crystal  case  method  remark  result
amorphous Ga-Zn oxide (Ga:Zn = 1:1)  O atom (bonded to 2 Ga and 2 Zn; 2.71 Å from the defect) at an O vacancy holding one H (charge +1; as H on metal; the missing O was bonded to 2 Ga and 1 Zn; nearest metals Zn at 1.9 Å, Ga at 2.1 Å, Ga at 2.2 Å, Ga at 3.2 Å and Zn at 3.2 Å)  DFT-r2SCAN  not checked against measurements; a learned potential made the glass; without the cell's charged background, about 0.2 eV higher per unit of positive charge; with the core hole its sign may differ  initial-state chemical shift of the O 1s binding energy from its mean in the defect-free film 0.49 eV; ΔEB(O 1s, initial state) with respect to the same site in the defect-free cell -0.32 eV
polar orthorhombic (Pca21) Hf0.5Zr0.5O2 with Pb on 3.12% of the cation sites and compensating vacancies on 1.56% of the O sites  0 GPa, Zr16Hf15PbO63 quasirandom supercell, single configuration, single domain, 1-axis on the long axis, 3-axis on the polarization vector as defined from cubic fluorite  DFT-PBEsol  not checked against measurements  piezoelectric coefficient e33 -1.37 C/m2; piezoelectric coefficient e31 -1.54 C/m2; piezoelectric coefficient e32 -1.67 C/m2; piezoelectric coefficient e15 -0.24 C/m2; piezoelectric coefficient e24 0.70 C/m2
wet-etch step in which H2SO4 in water breaks the W-O bond of the WO3 cluster model WO2(OH)-OWO2OH  extra explicit H2O: 3, etchant: 1 mol/L, preassociated, pathway: metal binds incoming ligand first  PBE0-D3(BJ)/SMD//B3LYP-D4  this method missed its lab check; includes the metal's uptake of water; the metal may hold too few waters; forms with a further bridge, which can be much lower, were left out  Gibbs free energy of association of the separated reactants into the reactant complex at 25 °C -8.3 kJ/mol; first transition-state free energy referenced to the reactants at infinite separation (tungsten–oxygen bond formation, 25 °C) 4.6 kJ/mol; Gibbs free energy of the first intermediate (bond intact, new non-water ligand on the metal) relative to the separated reactants at 25 °C -22.9 kJ/mol; ΔG_TS2 relative to the free reactants (W-O bond forming, T = 25 °C) -3.6 kJ/mol; ΔG of the second intermediate vs. separated reactants (bond intact, new ligand other than H2O on the metal, 25 °C) -10.2 kJ/mol; relative Gibbs energy of TS3 (W-O scission, 25 °C, separated reactants = 0) 17.7 kJ/mol
oxidative attack of aqueous HO2⁻ on the Ge–Si bond of the Ge(OH)3–SiH3 cluster model of SiGe  3 more waters included explicitly, 1 mol dm⁻³ etchant, oxidation proceeds stepwise  LC-ωPBE-D3(BJ)/SMD//B3LYP-D4  this method missed its lab check; the change with temperature is unreliable; ωB97M-V's barriers for Ge and SiGe are far above those from measured etch rates  log10(k_Eyring/s⁻¹) per bond at 80 °C with 1 mol/L etchant -0.8
diamond cubic Si  lattice vacancy paired with substitutional gallium, charge 0, spin 1/2, about Cs symmetry, nucleus: Si with 4 Si at 2.36 Å, 3.83 Å from the atom with the most spin  r²SCAN on HSE06 geometries  the isotropic part lacks core polarization  A_iso(²⁹Si) -27.3 MHz; A_dip(²⁹Si) (A∥ = A_iso + 2A_dip) -4.29 MHz
gas-phase reaction Sn(NHtBu)4 → Sn(NH2)(NHtBu)3 + Me2C=CH2  -  transition-state theory on r²SCAN-D4//PBE0-D3(BJ)  not checked against measurements  log10 of the first-order rate coefficient at the high-pressure limit, in s⁻¹, at 200 °C -15.3; log10 of the first-order rate coefficient at the high-pressure limit, in s⁻¹, at 300 °C -10.4; log10 of the first-order rate coefficient at the high-pressure limit, in s⁻¹, at 400 °C -6.9
a-In–Ga–Zn–O with cation ratio In:Ga:Zn = 2:3:1  O atom (bonded to 3 Ga at 1.80 to 1.90 Å), non-defective cell, melt-quench realization 1  LAK on r²SCAN geometries  such values missed their lab check; a learned potential made the glass  nuclear quadrupole coupling constant C_Q of ¹⁷O 4.76 MHz
electron-impact cracking of SiCl(OH)3 gas to Si(OH)3⁺ + Cl + 2e⁻  -  CCSD(T)//ωB97X-D3(BJ)  not checked against measurements  thermochemical threshold at 0 K 11.79 eV
HBr on hydroxylated bixbyite Y2O3(111) with 3.1 bridging OH per nm²  coverage 0.52 per nm², reacted: split into Br (on Y) and H (on O), 1 Br-H bond opened  rev-vdW-DF2//r²SCAN+rVV10  not checked against measurements; other products may be lower  reactive adsorption energy E_ads vs. gas-phase adsorbate (more negative = stronger binding) -2.73 eV
wurtzite AlN doped with 16.7% Gd on the cation sites  (0001) film, εxx = εyy = -2%, single SQS cell (Al40Gd8N48)  DFT-PBEsol  not checked against measurements  static dielectric constant perpendicular to c at fixed strain 9.79; clamped static relative permittivity along the c axis 11.60
InGaZnO4 quenched into the amorphous state at 3 K ps⁻¹  In atom (bonded to 5 O; 3.80 Å from the defect) at an O vacancy holding one H (charge -1; as H on metal; the missing O was bonded to 1 In, 1 Ga and 2 Zn; nearest metals Ga at 1.7 Å, Zn at 1.9 Å, In at 2.4 Å, Zn at 2.5 Å and Ga at 3.5 Å)  DFT-r2SCAN  such values missed their lab check, which had only other elements; a learned potential made the glass; it may ionize in a larger cell; metals trap two of the electrons, and in HSE06 such forms are almost never as stable as charge +1  indium-115 quadrupolar coupling C_Q -229 MHz; asymmetry ηQ of the quadrupole coupling tensor 0.76
free-standing (001) slab of tetragonal (P42/nmc) ZrO2 with 2 cation layers  planes indexed in a 3.6 Å × 3.6 Å × 5.2 Å cell, no surface passivation, after in-plane cell relaxation, using pre-relaxation areas  r²SCAN+rVV10  not checked against measurements  effective coordination number in cation layer 1 from the surface, averaged over both faces 4.9